Formula & System & Method & WBI(Ta–N_leaving) & IAO-derived charge of the tantalum center [e] & Intrinsic atomic orbital (IAO) charge of the departing nitrogen [e] \\
\hline
third intermediate in the aqueous cleavage of the Ta-N bond of TaO(OH)2-NHTaO(OH)2 (a cluster model of the oxidised surface of a nitride of Ta) by HO2⁻ (keeping its O-O bond) & 3 further explicit waters, etchant at 1 mol/L, a path on which the metal first binds the new group; at this point: with the bond whole and a new group other than water on the metal & ωB97M-V/SMD//B3LYP-D4 & 0.46 & 1.93 & -0.96 \\